Calculated properties

| formula | symmetry | case | theory | remark | result |
|---|---|---|---|---|---|
| Cd₃SeTe₂ | P3̄m1 | - | r2SCAN | - | DOS near EF (about ±0.2 eV) 0.298 states/eV per atom |
| AgCuPdSn | Pmmm | - | r2SCAN | - | DOS near EF (about ±0.2 eV) 0.342 states/eV per atom; mean Fermi speed 9.443 10⁵ m/s |
| Li₂Ni₃As | R3̄m | - | r2SCAN | - | DOS near EF (about ±0.2 eV) 0.485 states/eV per atom |
| YLu₂Au₃ | P4/mmm | - | r2SCAN | - | DOS near EF (about ±0.2 eV) 0.482 states/eV per atom |
| omega-phase titanium | - | +1% uniaxial strain along [0001], other dimensions held | TPSS | doubtful: the average over energy may be far from the value at the Fermi level itself, and can even change the other way | DOS near EF (about ±0.2 eV) 0.974 states/eV per atom |
| Ni2Pd2Si | Cmmm | - | PBEsol | - | DOS near EF (about ±0.2 eV) 0.671 states/eV per atom |
| RuPt | P4/mmm | +1.12% shear strain between [001] and [100] | rSCAN | - | DOS near EF (about ±0.2 eV) 1.323 states/eV per atom; mean Fermi speed 4.916 10⁵ m/s |
| NiCu₂Al₄ | Cmmm | - | HSE06 | - | DOS near EF (about ±0.2 eV) 0.158 states/eV per atom; Poisson's ratio (Voigt–Reuss–Hill average) 0.223; longitudinal sound velocity vl (polycrystalline) 6.863 km s⁻¹; shear sound speed (polycrystalline) 4.098 km s⁻¹; elastic-constant Debye temperature TD 562.4 K |
| Zr₂Ti₂MoC₄ | Cm | -4.5% biaxial strain in the (001) plane, other dimensions held | r2SCAN | - | DOS near EF (about ±0.2 eV) 0.399 states/eV per atom; strain energy 94.36 meV per atom; mean biaxial stress (tension positive) -29.60 GPa |
| Ni2Ag2In5Bi | P3m1 | - | PBEsol | - | DOS near EF (about ±0.2 eV) 0.472 states/eV per atom |
| Sr₂WTiO₆ | C2/m | - | r2SCAN-L | - | DOS near EF (about ±0.2 eV) 0.289 states/eV per atom |
| MgScZr | I4mm | - | WC | - | DOS near EF (about ±0.2 eV) 0.790 states/eV per atom; mean Fermi speed 2.824 10⁵ m/s |